Simulation summary

At the rev-vdW-DF2 level, Si2H6 adsorbed on Si-terminated C54-TiSi2(111) precovered with 3.9 (Cp) per nm² (1.82 nm² cell) (remark: the layer has a lower arrangement that the search missed) shows a longest silicon-hydrogen bond length in the adsorbate of 1.50 Å and a Si–Si bond length in the adsorbate of 2.35 Å.

At the rev-vdW-DF2 level, Si2H6(ads) on NiSi2(111) (Si-term., 7.8 CO/nm² preadsorbed) (surface cell area 1.15 nm²) (remark: the surface itself rearranges; the layer rearranges into a lower form than its reference; the layer has a lower arrangement that the search missed; the layer is metastable) shows a longest silicon-hydrogen bond length in the adsorbate of 1.50 Å and a Si–Si bond length in the adsorbate of 2.35 Å.

At the rev-vdW-DF2 level, Si3H8_ad on the Si termination of tetragonal MoSi2(112) already bearing I adatoms at an areal density of 5.6 nm⁻² (surface cell area 1.24 nm²) (remark: the surface itself rearranges; the search may have missed a lower arrangement of the layer) shows a longest silicon-hydrogen bond length in the adsorbate of 1.50 Å and a longest silicon-silicon bond length in the adsorbate of 2.36 Å.

According to rev-vdW-DF2, Si2H6 adsorbed on Ni/Si-terminated NiSi(111) precovered with 1.9 (EtCp) per nm² (1.54 nm² cell) has a longest silicon-hydrogen bond length in the adsorbate of 1.50 Å and a Si–Si bond length in the adsorbate of 2.35 Å.

At the rev-vdW-DF2 level, Si2H6 adsorbed on Mo(321) precovered with 3.0 (CH3)3CN per nm² (1.67 nm² cell) (remark: an adsorbed state may be short-lived; only a state on top of the layer, and a chemisorbed one may have been missed; it may split as it lands; the layer has a lower arrangement that the search missed) shows a longest silicon-hydrogen bond length in the adsorbate of 1.50 Å and a Si–Si bond length in the adsorbate of 2.35 Å.

According to rev-vdW-DF2, a Si2H6 adsorbate on Si-terminated Mo3Si(110) bearing 5.9 I atoms nm⁻² (surface cell area 1.35 nm²) (remark: it may split as it lands) has a longest silicon-hydrogen bond length in the adsorbate of 1.50 Å and a Si–Si bond length in the adsorbate of 2.35 Å.